DFT results

1. Cs2Bi2Ga2O7 (P-3m1): r²SCAN nearest neighbours (Ga–O) 1.81 Å, nearest neighbours (Bi–O) 2.06 Å, nearest neighbours (Cs–O) 3.19 Å
2. Ag$_2$Ba$_2$PSb (P$\bar{6}$m2): r2SCAN+rVV10 nearest neighbours (Ag–P) 2.70 Å, nearest neighbours (Ag–Sb) 2.70 Å, nearest neighbours (Ba–Ag) 3.45 Å
3. AlBa$_5$Ir$_2$O$_{11}$ (Pnma): r²SCAN nearest neighbours (Al–O) 1.73 Å, nearest neighbours (Ir–O) 1.92 Å, nearest neighbours (Ba–O) 2.53 Å
4. Cl$_6$Li$_2$SbTl (R$\bar{3}$): r2SCAN+rVV10 nearest neighbours (Li–Cl) 2.53 Å, nearest neighbours (Sb–Cl) 2.66 Å, nearest neighbours (Tl–Cl) 3.18 Å
5. Zr3Pd2CuZn3 (P-62m): r²SCAN nearest neighbours (Cu–Zn) 2.50 Å, nearest neighbours (Pd–Zn) 2.70 Å, nearest neighbours (Zr–Pd) 2.78 Å
6. Cs$_2$InSb (Amm2): r2SCAN+rVV10 nearest neighbours (In–Sb) 2.90 Å, nearest neighbours (Cs–Sb) 3.90 Å, nearest neighbours (Cs–In) 3.94 Å
7. Bi$_2$SbZr$_6$ (P$\bar{6}$2m): r²SCAN nearest neighbours (Zr–Sb) 2.82 Å, nearest neighbours (Zr–Bi) 2.97 Å
8. Au$_2$Ba$_3$Bi$_2$ (C2/m): r2SCAN+rVV10 nearest neighbours (Au–Au) 2.82 Å, nearest neighbours (Au–Bi) 3.07 Å, nearest neighbours (Ba–Au) 3.26 Å